ωB97M-V//ωB97X-D3(BJ) gives gaseous ZrCl3(O2CH) (name: trichloro(formato)zirconium) (remark: not checked against measurements) a vertical ionisation energy (VIE) of 11.56 eV, an adiabatic ionisation potential (AIP) of 10.57 eV, a vertical EA of 1.04 eV, an adiabatic electron affinity of 1.53 eV and a VDE of the anion of 2.02 eV.

transition-state theory on ωB97M-V//r2SCAN+rVV10 gives the reaction O-H* + SiHCl3 → O-SiHCl2* + HCl on amorphous Al2O3 surface with an OH density of 7.2 nm⁻² (supercell area 1.11 nm², p_gas = 10 Pa) (remark: r2SCAN+rVV10 missed its lab check on sticking probabilities; includes a surface proton's move; one patch of a glass that a learned potential made; other bonds change too; the slab has a lower form) a lg(r_net / s⁻¹) per site, competing pathways excluded, T = 150 °C of 4.3, a lg(r_net / s⁻¹) per site, competing pathways excluded, T = 250 °C of 4.3, a lg(r_net / s⁻¹) per site, competing pathways excluded, T = 350 °C of 4.3 and a lg(r_net / s⁻¹) per site, competing pathways excluded, T = 450 °C of 4.2.

r²SCAN predicts that an O atom (bonded to 2 In and 1 Ga; to 3 In and 1 Ga without the defect; 2.80 Å from the defect) at an O vacancy holding two H (charge 0; as two H on metals; the missing O was bonded to 2 In, 1 Ga and 1 Zn; nearest metals Ga at 2.0 Å, In at 2.4 Å, Zn at 2.4 Å, In at 2.5 Å and In at 3.2 Å) in amorphous In-Ga-Zn oxide (In:Ga:Zn = 4:1:1) (remark: not checked against measurements; a learned potential made the glass; with the core hole its sign may differ) has an initial-state oxygen 1s core-electron binding energy minus its mean value in the film without defects of -0.23 eV and an initial-state O 1s core-level binding energy shift relative to the same atom in the defect-free structure of -0.12 eV.

RPBE predicts that chlorine atom in place of scandium at the Σ5 [001](210) symmetric tilt grain boundary in L12 Al3Sc (solute concentration at the boundary of 1 atom/1.12 nm²) (remark: not checked against measurements; the solute relaxes over 1 Å off that site) has a segregation energy at the most stable site, relative to a substitutional site in bulk Al3Sc (negative = favorable segregation) of -1.02 eV.

r2SCAN on HSE06 geometries predicts that the nitrogen-fluorine pair (N_O–F_i) in monoclinic HfO2 (P2_1/c) (charge -1, spin 1/2, on the O site with 3 Hf at a mean 2.08 Å, about C1 symmetry, nucleus: Hf with 6 O at 2.04 to 2.27 Å and 1 N at 2.15 Å, 2.15 Å from the atom with the most spin) (remark: this charge is never the stable one) has a net spin within the atom's Voronoi cell of -0.008 electrons.

RPBE//rev-vdW-DF2 gives atomic C adsorbed on Al-terminated γ-TiAl(110) (periodic surface cell of 1.37 square nanometres) (remark: not checked against measurements; the surface itself rearranges; lies above a mixture of thinner and denser layers in rev-vdW-DF2) an integral formation energy per adsorbate at 4.4 nm⁻², CH4(g)/H2(g) references of 1.81 eV and an integral formation energy per adsorbate at 6.6 nm⁻², CH4(g)/H2(g) references of 1.83 eV.

r2SCAN+rVV10//rev-vdW-DF2 predicts that the reaction W(OH)F4* → WF4* + OH* on Si-terminated tetragonal WSi2(112) (remark: this method puts whole depositions too far uphill) has a reaction energy with each species adsorbed separately of -0.11 eV.

PBEsol on r2SCAN geometries predicts that Os on Cu's site at the coherent twin boundary on (111) in Cu (Fm-3m) (remark: not checked against measurements) has a segregation energy at the site closest to the fault plane (negative = bound) of 0.032 eV and an E_seg at the most stable site near the fault, negative for binding of -0.017 eV.

LAK on r2SCAN geometries gives an O atom (bonded to 3 Ga; 3.53 Å from the defect) at an O vacancy (charge 0; the missing O was bonded to 2 Ga; nearest metals Ga at 1.3 Å, Ga at 1.6 Å, Ga at 3.0 Å, Ga at 3.5 Å and Ga at 3.7 Å) in amorphous form of Ga2O3 (remark: such values missed their lab check; a learned potential made the glass; includes a lasting rearrangement of the glass) a ¹⁷O quadrupolar coupling constant C_Q of 4.92 MHz.

ωB97M(2)//PBE0-D3(BJ) gives the gas-phase reaction AlHF2 → AlF2 + H (remark: not checked against measurements) a ΔH_rxn at 298 K of 355.3 kJ mol⁻¹.

HISS predicts that a substitutional tantalum dopant (Ta_Si) in diamond cubic Si (Fd-3m) (spin magnetic moments of 1 and 2 μB in charge states 0 and -1, respectively) (remark: such values missed their lab check) has a reorganisation energy λ for q = 0, starting at the q = -1 equilibrium geometry of 0.03 eV, a Huang–Rhys factor in charge state 0, starting from the geometry of charge state -1 of 1.2, an effective phonon energy at charge 0, 0/-1 configuration coordinate of 28 meV, a reorganisation energy λ for q = -1, starting at the q = 0 equilibrium geometry of 0.03 eV, a Huang–Rhys factor in charge state -1, starting from the geometry of charge state 0 of 1.3 and an effective phonon energy at charge -1, 0/-1 configuration coordinate of 28 meV.

HSE06 ΔSCF predicts that an In atom (bonded to 4 O at 2.14 to 2.29 Å and 1 Zn at 2.60 Å; 2.2 Å from the defect's centre; 4.6 Å into the amorphous In3GaZn2O8 from the interface) at an O vacancy (charge 0; 2.8 Å into the amorphous In3GaZn2O8 from the interface) in a stack of amorphous Al2O3 on an amorphous In3GaZn2O8 substrate (remark: atoms' shifts narrowly missed their lab check; one small model of the interface; includes a wider rearrangement of the stack) has an In 3d CLS vs. the same atom with the defect absent of -0.95 eV.

r²SCAN gives a tin-on-yttrium substitution (Sn_Y) in bixbyite Y2O3 (global-minimum configuration found for each charge state) (remark: not checked against measurements) a lowest diagonal component of the elastic dipole tensor in its principal axes, for charge state -1 and a Fermi level at the valence band edge (positive if it swells the crystal) of 6.4 eV, a middle principal elastic dipole moment at charge -1, Fermi level at VBM (sign convention: positive expands the crystal) of 6.4 eV and a P_1 in the -1 charge state for E_F = E_v (elastic dipole principal values ordered P_1 ≥ P_2 ≥ P_3, positive for dilatation of the crystal) of 7.3 eV.

PBE0-D3(BJ)//ωB97X-D3(BJ) gives the gas-phase dissociative electron attachment e⁻ + Sn(O)Me2 → Sn(O)Me⁻ + CH3 (remark: not checked against measurements) a thermodynamic threshold (T = 0 K) of 0.11 eV.

scalar-relativistic ωB97M-V gives an isolated pair of neutral Na and Ta atoms (lowest electronic state found, relative to the separate atoms) (remark: not checked against measurements; lacks spin-orbit coupling, which matters here) a two-body interaction energy at 0.9 Å separation of 140.7 eV, a two-body interaction energy at 1 Å separation of 92.98 eV, a two-body interaction energy at 1.1 Å separation of 62.55 eV, a two-body interaction energy at 1.2 Å separation of 41.79 eV, a two-body interaction energy at 1.3 Å separation of 27.64 eV and a two-body interaction energy at 1.4 Å separation of 18.46 eV.

r2SCAN on HSE06 geometries predicts that a vacancy of Ge in rutile GeO2 (P42/mnm) (charge -1, spin 1/2, about Cs symmetry, nucleus: Ge with 6 O at 1.73 to 2.03 Å, 2.86 Å from the atom with the most spin) (remark: the state is in doubt) has a C_Q(⁷³Ge) of 46.5 MHz and a net spin within the atom's Voronoi cell of -0.002 electrons.